* cubic perovskite PbZrO3: r²SCAN net magnetization 0.0 Bohr magnetons per atom
* NiTiSiO5 in Pnnm: r2SCAN+U net magnetization 0.0 Bohr magnetons per atom
* yttrium gold phosphide YAu3P2 in C2/m, No. 12: r²SCAN net magnetization 0.0 Bohr magnetons per atom
* AgSiF6 in P-1, No. 2: r²SCAN (remark: the magnetic order is undecided) net magnetization 0.1 Bohr magnetons per atom
* LuScFe8B2 in P6/mmm: r²SCAN net magnetization 1.4 Bohr magnetons per atom
* Mg-Mn-Al compound Mg3Mn2Al3 in P4/mmm, No. 123: r²SCAN net magnetization 0.0 Bohr magnetons per atom
* titanium chromium carbide Ti5Cr2C7 in P-1, No. 2: r²SCAN net magnetization 0.0 Bohr magnetons per atom
* Co2GeS4 in I-4, No. 82: r²SCAN net magnetization 0.0 Bohr magnetons per atom
* zinc gold fluoride ZnAuF3 in P4_2/mmc, No. 131: r²SCAN net magnetization 0.0 Bohr magnetons per atom
* BaClF5 in P2_1/m, No. 11: r²SCAN net magnetization 0.0 Bohr magnetons per atom
* silver indium arsenide Ag2InAs in F-43m, No. 216: r2SCAN+rVV10 net magnetization 0.0 Bohr magnetons per atom
* AlB2O4(OH) in P2_1/c, No. 14: r²SCAN net magnetization 0.0 Bohr magnetons per atom